Compound; System; Theory; Remark; Activation barrier from the separately adsorbed reactants [eV]
the reaction Ru(dmpd)2* + O* → Ru(CH3C(CH)CHC(CH2)CH3)(dmpd)* + OH* on Ru(0001); dmpd: 2,4-dimethylpentadienyl; optB88-vdW//rev-vdW-DF2; "the same calculation in rev-vdW-DF2 missed its lab check; a lower path, on which other bonds change too, may exist"; 1.23
surface reaction MoO2F2(ads) + Al(ads) → MoO2F(ads) + AlF(ads) on Mo(110); -; optB88-vdW//rev-vdW-DF2; the same calculation in rev-vdW-DF2 missed its lab check; 0.12